Computed values

Formula & Symmetry & Case & Theory & Remark & Principal ¹³C hyperfine value (smallest in size) [MHz] & Principal ¹³C hyperfine value (middle in size) [MHz] & Principal ¹³C hyperfine value (largest in size) [MHz] & Core-polarization part of the isotropic ¹³C hyperfine coupling [MHz] \\
\hline
4H-carborundum & P63mc & vacant Si site (Va_Si), 4H polytype, charge -2, spin 1, on the quasi-cubic site of Si, about Cs symmetry, nucleus: C with 4 Si at 1.88 to 1.89 Å, 3.13 Å from the atom with the most spin & HSE06 & not fully relaxed & -8.76 & -8.80 & -11.8 & -3.12 \\
carbon & Fd-3m & H-N pair (H_i–N_C), charge +1, spin 1/2, about C3v symmetry, nucleus: C with 4 C at 1.52 to 1.54 Å, 3.66 Å from the atom with the most spin, mean of 3 alike & HSE06 & - & 7.49 & 7.66 & 12.2 & -1.16 \\